Computed values

compound & space group & system & functional & remark & result \\
\hline
amorphous ternary oxide containing gallium and zinc in a mole ratio of 1 to 2 & - & Zn atom (neighbours O at 1.94, 1.95, 1.98 and 2.04 Å; nearest metal Zn at 2.76 Å; 2.41 Å from the defect) at interstitial H (charge 0; as H on metal; nearest metals Zn at 1.8 Å, Zn at 2.3 Å, Zn at 2.4 Å, Ga at 2.7 Å and Ga at 2.8 Å) & r²SCAN & a learned potential made the glass; the structure isn't a minimum in HSE06; the isotropic part lacks core polarization; this form is never the stable one in HSE06 & ⁶⁷Zn isotropic hyperfine parameter A_iso -10.2 MHz; smallest-magnitude principal value of the ⁶⁷Zn hyperfine tensor -8.4 MHz; principal ⁶⁷Zn HFCC (middle in magnitude) -10.9 MHz; principal value of A(⁶⁷Zn) with the largest magnitude -11.4 MHz \\
4-layer WS2 homostructure with AbA CaC AcA CbC interlayer registry & - & sites lettered from the bottom, anions in capitals & r²SCAN+rVV10 & not checked against measurements & binding energy per pair of adjacent layers 22.34 meV/Å²; Δφ (electrostatic potential in vacuum, above minus below) 0.0 mV; out-of-plane 2D polarization (positive upward) 0.000 pC/m \\
gas-phase dissociative ionization e⁻ + SnMe3(vinyl) → SnMe2(vinyl)⁺ + CH3 + 2 e⁻ & - & - & r²SCAN-D4//ωB97X-D3(BJ) & not checked against measurements & thermodynamic threshold (T = 0 K) 9.01 eV \\
gas-phase dissociative ionization e⁻ + In(OiPr)3 → In(OiPr)2⁺ + OiPr + 2 e⁻ & - & - & ωB97M-V//ωB97X-D3(BJ) & not checked against measurements & thermodynamic threshold (T = 0 K) 10.00 eV \\
dissociative ionization of gaseous BCl(OH)2 into B(OH)2 + Cl⁺ + 2 e⁻ by electron impact & - & - & ωB97M-V//ωB97X-D3(BJ) & not checked against measurements & thermodynamic threshold (T = 0 K) 18.28 eV \\
*HCOO → *HCO + *O over Mo(111) & - & - & harmonic transition-state theory on optB88-vdW//rev-vdW-DF2 & the same calculation in rev-vdW-DF2 missed its lab check on barriers & log10(kf/s⁻¹) at 200 °C 5.7; log10(kf/s⁻¹) at 300 °C 7.0; log10(kf/s⁻¹) at 400 °C 7.8; log10 of the site-normalized backward rate constant in s⁻¹ at unit coverages, 300 °C 3.9 \\
α-quartz SiO2 & P3221 & As on Si's site, net spin 0 μB at charge +1 and 1 μB at charge 0 & HSE06 & one charge is never the lowest (negative U) & (+1/0) defect level above the top of the valence band 4.47 eV; (+1/0) defect level below the bottom of the conduction band 3.36 eV \\
gaseous P(SH)3⁻ & - & doublet, in loosely held pieces, anion of: tris(sulfanyl)phosphine & ωB97X-D3(BJ) & - & zero-point energy 0.775 eV; min. harmonic vib. freq. 48 cm-1; highest harmonic vibrational frequency 2737 cm-1 \\
CrB-type ZrAl & - & averaged over orientations, single crystal with fully diffuse surfaces & r²SCAN + spin-orbit coupling + a Boltzmann size-effect model & not checked against measurements; its bulk resistivity comes from a calculation that missed its lab check & ρ_film (5 nm, 295 K) 54.6 μΩ cm; ρ_film (10 nm, 295 K) 45.3 μΩ cm; ρ_film (20 nm, 295 K) 40.7 μΩ cm; ρ_film (50 nm, 295 K) 38.1 μΩ cm \\
amorphous Ta2O5 film surface with an areal OH density of 4.7/nm² & - & methoxo(methyl)bis(methylcyclopentadienyl)hafnium adsorbed, 1.27 nm² cell, gas at 10 Pa & transition-state theory on rev-vdW-DF2//r²SCAN+rVV10 & not checked against measurements; one patch of a glass that a learned potential made; the adsorbed molecule has a nearly broken bond; the slab has a lower form & log10 of the fractional coverage of physisorbed or chemisorbed intact molecules in equilibrium with the gas at 250 °C, not counting reactions -3.3 \\
bixbyite indium(III) oxide & Ia-3 & oxygen–indium divacancy (V_{O}–V_{In}), charge 0, spin 1/2, on the In site with 6 O at a mean 2.19 Å, about C1 symmetry, nucleus: O with 3 In at 2.11 to 2.13 Å, 2.99 Å from the atom with the most spin & r²SCAN on HSE06 geometries & this charge is never the stable one & electric quadrupole interaction constant eQV_zz/h of O-17 3.12 MHz; spin density integrated over the atom's Voronoi cell 0.050 electrons \\
indium(III) phosphide (InP) & - & K at an interstitial site (K_{i}) & HSE06 & a lower state may be missing; this method missed its lab check & highest stable charge state 1 e; lowest stable charge state 0.00 e \\
beta-silicon nitride & - & N antisite on the Si site (N_{Si}), charge 0, spin 1/2, about C1 symmetry, nucleus: N with 3 N at 1.41 to 1.44 Å, part of the defect and with the most spin & r²SCAN on HSE06 geometries & in a test radical the isotropic part was over 25% off the all-electron value & a_iso(¹⁴N) 122 MHz; ¹⁴N anisotropic hyperfine constant b (A∥ = a + 2b) 28.4 MHz \\
cleavage of the MoClBr–Br bond in gas-phase MoClBr2 & - & - & ωB97M-V//ωB97X-D3(BJ) & not checked against measurements & bond dissociation energy at 0 K 3.21 eV \\
4H-SiC & P63mc & Al on C's site, 4H polytype, hexagonal (h) C site, charge +1, 2 unpaired electrons, no free-carrier scattering, 1e20 defects/cm³, averaged over directions & r²SCAN + T-matrix and Boltzmann transport & this method missed its lab check on dopants that give free carriers; the defect's scattering is probably a little low; leaves out scattering by the defect's spin or reorientation & lattice thermal conductivity reduction at 300 K 63 %; increase in thermal resistivity at 300 K 3.9 m K/kW \\
amorphous In-Zn oxide (In:Zn = 1:2) & - & H atom (of a hydroxyl; nearest O at 1.007 and 1.55 Å; its O has Zn at 1.90 Å (which has 4 O), Zn at 2.05 Å (4 O)) at interstitial H (charge -1; as a hydroxyl; nearest metals Zn at 2.3 Å, Zn at 2.4 Å, Zn at 2.5 Å, In at 2.8 Å and Zn at 3.0 Å) & LAK on r²SCAN geometries & such values missed their lab check, which had only other elements; a learned potential made the glass; metals trap two of the electrons, and in HSE06 such forms are almost never as stable as charge +1 & C_Q(²H) 0.169 MHz; electric-field-gradient (EFG) asymmetry η 0.09 \\
near-interface Ga dangling bond with three N back-bonds at Al2O3/Al0.25Ga0.75N(0001) & - & 0.9 Å into the Al0.25Ga0.75N from interface 1, the Ga face, (0001), of Al0.25Ga0.75N against Al2O3, total charge 0, reaction: Ga-H + HF → Ga-F + H2 & r²SCAN+rVV10 & one path at one site in one model; an end point may not be fully relaxed; the products have a lower arrangement; not checked against measurements & FS energy vs. lone neutral passivated center and HF(g) -0.37 eV \\
Pt3Tl2 & P63/mmc & r2SCAN structure & PBEsol & - & ballistic conductance per unit area across the (0001) plane 0.0779 ×10¹⁵ S/m²; ballistic conductance per unit area across the (10-10) plane 0.0889 ×10¹⁵ S/m²; ballistic conductance per unit area across the (11-20) plane 0.0910 ×10¹⁵ S/m²; ballistic conductance per unit area across the (10-11) plane 0.0943 ×10¹⁵ S/m² \\
amorphous In-Ga-Zn oxide (In:Ga:Zn = 1:3:2) & - & O atom (bonded to 2 Ga and 1 Zn; 3.53 Å from the defect) at interstitial H (charge +1; as a hydroxyl; nearest metals Ga at 2.5 Å, Zn at 2.6 Å, Zn at 2.6 Å, Zn at 2.7 Å and Zn at 2.7 Å) & r²SCAN & not checked against measurements; a learned potential made the glass; without the cell's charged background, about 0.2 eV higher per unit of positive charge; with the core hole its sign may differ & O 1s binding energy shift in the initial-state approximation, relative to the O mean in the pristine film 0.11 eV; initial-state O 1s core-level shift (CLS) from the same atom's binding energy in the pristine structure 0.23 eV \\
otherwise clean (2×1)-Si(001) with a lone Sb atom right below the active site & - & reaction Cl* + H* → HCl(g) (recombinative desorption) at neighbouring atoms of two dimers in one row (Si-Cl and Si-H), 2.36 nm² cell & rev-vdW-DF2//r²SCAN+rVV10 & not checked against measurements & net reaction energy to the desorbed, separated products 2.59 eV; ΔE_rxn (adsorbed products, before desorption) 2.19 eV; energy required to desorb the gaseous product 0.41 eV \\
single Ta adatom on the Co(0001) surface & - & - & RPBE & the same calculation in r2SCAN+rVV10 missed its lab check on metal adatoms & energy of adsorption from the free atom (negative for stable adsorption) -6.006 eV \\
an extra Ni atom in amorphous Ni60Nb40 & - & relaxed from the largest voids, mean over sites & r²SCAN & not checked against measurements; a learned potential made the glass & incorporation energy with respect to bulk Ni 0.12 eV \\
the asymmetric 40.5° grain boundary (5 -14 3)/(-5 -13 6) (Σ23) in CsCl-type RuAl & - & - & PBEsol & not checked against measurements & grain boundary energy 1.68 J/m2 \\
BaPd2Sb2 & I4/mmm & r2SCAN structure & LAK + Boltzmann transport with a constant relaxation time & the same calculation in r2SCAN missed its lab check on Hall coefficients for a constant mean free path; without dispersion, so weakly bound layers or chains may lie too far apart & ordinary RH at 295 K (H ∥ a, low-field limit, negative if electron-like) 2.43 ×10⁻¹⁰ m³/C; low-field ordinary Hall coefficient RH at 295 K for B ∥ c -0.657 ×10⁻¹⁰ m³/C; directional mean of the ordinary Hall coefficient for ωcτ ≪ 1 at 295 K (RH < 0 for electrons) 1.40 ×10⁻¹⁰ m³/C \\
bilayer of GaSe-type In2SSe (S-In-In-Se from the bottom) on InSe in AbbA CaaC stacking & - & sites lettered from the bottom, anions in capitals, strained to a common lattice & LDA & not checked against measurements & E_rel (reference: AbbA BccB stacking) 1.28 meV per unit cell; vertical distance between the nearest atomic planes of adjacent layers 2.825 Å; Δφ (electrostatic potential in vacuum, above minus below) 112.9 mV; rigid-layer shear mode frequency 15.0 cm-1; out-of-plane rigid-layer mode frequency 25.5 cm-1 \\
low-density amorphous structure of InGaZnO4 at 4.75 grams per cubic centimetre & - & O atom (bonded to 1 In and 2 Ga at 1.89 to 2.22 Å), defect-free, quenched sample 4 & r²SCAN with semicore states & such values missed their lab check; a learned potential made the glass & ¹⁷O quadrupole coupling constant (C_Q) 4.80 MHz \\
P-decorated Σ3(112)/[1-10] STGB in fcc-Ir & - & interstitial, 5.52 solute atoms per nm² & LAK + Landauer transport & the same calculation in r2SCAN missed its lab check on pure metals' clean boundaries; the solute changed the boundary's structure; may not be converged & excess specific resistance relative to the clean boundary 0.124 fΩ m²; RA product 0.727 fΩ m²; average electron reflection coefficient 58.8 %; ballistic Landauer conductance per unit area 0.8092 ×10¹⁵ S/m² \\
silicon-rich amorphous SiN:H containing 13 at.% hydrogen (modeled as Si52N56H16) & - & one H2O molecule, at one cell's lowest site, centred 2.13 Å from the nearest atom of the undisturbed glass, closest contact H to H 1.71 Å, at rest & r²SCAN+rVV10 & the glass is a bond-switching model; for the intact gas, which may also react with the glass & harmonic wavenumber ν̃ of the 7th highest guest mode in a rigid glass matrix 170 cm-1; harmonic wavenumber ν̃ of the 8th highest guest mode in a rigid glass matrix 160 cm-1; harmonic wavenumber ν̃ of the 9th highest guest mode in a rigid glass matrix 80 cm-1 \\
titanium disilicide (TiSi2) & Cmcm & - & r²SCAN + defect scattering theory & not checked against measurements & vacancy resistivity per at.% of Ti in excess of stoichiometry, dilute limit, for vacant 4c Si Wyckoff sites with closest neighbor Si at 2.38 Å 125 μΩ cm; off-stoichiometry residual resistivity coefficient per at.% Si excess, for Si-rich material with V_Ti vacancies at low defect concentration 128 μΩ cm \\
SbH3 adsorbed on bare Cu(111) & - & coverage 1.14 per nm², intact & vdW-DF2 & the same calculation in r2SCAN+rVV10 missed its lab check; at best metastable, as a reacted form is lower in r2SCAN+rVV10 & adsorption energy (negative if bound) -0.30 eV \\
amorphous Al2O3 surface with 7.2 OH groups per nm² after tetrakis(dimethylamido)molybdenum reacts with O-H* to form O-Mo(NMe2)3* and release dimethylamine & - & reaction Mo(NMe2)3* + H2 → MoH(NMe2)2* + HNMe2, 1.11 nm² cell & HSE06-D3(BJ)//r²SCAN+rVV10 & not checked against measurements; one patch of a glass that a learned potential made; the path was followed in a higher electronic state; the precursor's own reaction is doubtful; the slab has a lower form & energy of desorption of the volatile product 1.46 eV \\
Cl occupying the oxygen site in amorphous 5:1:3 In-Ga-Zn oxide & - & mean over sites, Fermi level at the conduction band minimum, against ½Cl2 and ½O2 & HSE06 (relaxed in HSE06) & a learned potential made the glass; not checked against measurements; some sites trap no further electrons & E^f (q = +1) 1.45 eV \\